Simulation summary

According to DD-PBE0 on HSE06 geometries, a pair made of a magnesium-on-gallium substitution and a vacant phosphorus site in cubic gallium monophosphide (charge -3, spin 1/2, about Cs symmetry, nucleus: P with 4 Ga at 2.36 to 2.38 Å, 6.27 Å from the atom with the most spin, mean of 2 alike) (remark: the isotropic part lacks core polarization) has an isotropic ³¹P hyperfine coupling constant of 38.7 MHz and an axial hyperfine parameter b of phosphorus-31 (with A∥ = a + 2b) of 6.99 MHz.